Within CCSD(T)//ωB97X-D3(BJ), gas-phase abstraction from TiI4 by GeH3 to form TiI3 and GeH3I (remark: the same calculation in ωB97M-V missed its lab check on transition metals' reaction enthalpies) is found to have a ΔrH(298 K) of -36.4 kJ/mol.

the gas-phase reaction Zr(N(CH3)2)4 + C6H5OH → Zr(OC6H5)(N(CH3)2)3 + HN(CH3)2 (second reactant: a molecular model of a phenolic hydroxyl; surface modeled: an oxidised carbon mask, or a resist) was studied in PW6B95-D3(BJ)//ωB97X-D3(BJ) (remark: not checked against measurements), where its ΔrH(298 K) equals -82.1 kJ/mol.

the gas-phase ligand exchange Mo((CH3)3CN)2(N(CH3)2)2 + Al(CH3)3 → Mo((CH3)3CN)2(N(CH3)2)(CH3) + Al(N(CH3)2)(CH3)2 was studied in PW6B95-D3(BJ)//ωB97X-D3(BJ) (remark: not checked against measurements), where its ΔrH(298 K) equals -23.4 kJ/mol.

the gas-phase proton-transfer reaction SiH2ClCH3 + H2 → SiH3Cl + CH4 was studied in ωB97M-V//ωB97X-D3(BJ), where its ΔrH(298 K) equals -4.9 kJ/mol, its free enthalpy of reaction ΔrG at 100 °C and 1 bar equals -8.2 kJ/mol, its free enthalpy of reaction ΔrG at 200 °C and 1 bar equals -8.5 kJ/mol, its free enthalpy of reaction ΔrG at 300 °C and 1 bar equals -8.4 kJ/mol and its free enthalpy of reaction ΔrG at 400 °C and 1 bar equals -7.9 kJ/mol.

the gas-phase ligand exchange TiCpCl3 + Zn(C2H5)2 → Ti(C2H5)CpCl2 + Zn(C2H5)Cl was studied in CCSD(T)//ωB97X-D3(BJ) (remark: not checked against measurements), where its ΔrH(298 K) equals -9.8 kJ/mol.

the gas-phase reaction Si(CH3)3(OCH3) + SiCl(OSiH3)3 → SiCl(CH3)3 + Si(OCH3)(OSiH3)3 (second reactant: a molecular model of a chloride; surface modeled: silica) was studied in CCSD(T)//ωB97X-D3(BJ) (remark: not checked against measurements), where its ΔrH(298 K) equals -24.2 kJ/mol.

the gas-phase addition MoO2(acac)2 + SiH2Cl2 → MoO(SiH2ClO)(acac)2Cl (acac: acetylacetonate) was studied in PW6B95-D3(BJ)//ωB97X-D3(BJ) (ωB97X-V for some structures) (remark: not checked against measurements), where its ΔrH(298 K) equals -11.3 kJ/mol.

Within PBE0-D3(BJ)//ωB97X-D3(BJ), the gas-phase proton-transfer reaction TaBr5 + PH3 → Ta(PH2)Br4 + HBr (remark: the same calculation in ωB97M-V missed its lab check on transition metals' reaction enthalpies) is found to have a ΔrH(298 K) of 72.8 kJ/mol.

Within PW6B95-D3(BJ)//ωB97X-D3(BJ), the gas-phase ligand-exchange reaction ReF6 + SiH2Cl2 → ReClF5 + SiH2ClF (remark: not checked against measurements; strong spin-orbit coupling is left out) is found to have a ΔrH(298 K) of -40.2 kJ/mol.

the gas-phase ligand-exchange reaction IrH3F3 + SiH4 → IrH4F2 + SiH3F was studied in ωB97M-V//ωB97X-D3(BJ) (remark: not checked against measurements; a species has a lower, rearranged form; strong spin-orbit coupling is left out; a species is a high-lying quartet, not what would really form), where its ΔrH(298 K) equals -137.4 kJ/mol, its free enthalpy of reaction ΔrG at 100 °C and 1 bar equals -145.5 kJ/mol, its free enthalpy of reaction ΔrG at 200 °C and 1 bar equals -147.6 kJ/mol, its free enthalpy of reaction ΔrG at 300 °C and 1 bar equals -149.8 kJ/mol and its free enthalpy of reaction ΔrG at 400 °C and 1 bar equals -151.9 kJ/mol.

the gas-phase ligand-exchange reaction IrH3F3 + AlH3 → IrH4F2 + AlH2F was studied in CCSD(T)//ωB97X-D3(BJ) (remark: not checked against measurements; a species has a lower, rearranged form; strong spin-orbit coupling is left out; a species is a high-lying quartet, not what would really form), where its ΔrH(298 K) equals -207.9 kJ/mol.

the gas-phase protolysis MoCp2Cl2 + HCOOH → Mo(HCOO)Cp2Cl + HCl was studied in PW6B95-D3(BJ)//ωB97X-D3(BJ) (remark: the same calculation in ωB97M-V missed its lab check on transition metals' reaction enthalpies), where its ΔrH(298 K) equals 24.9 kJ/mol.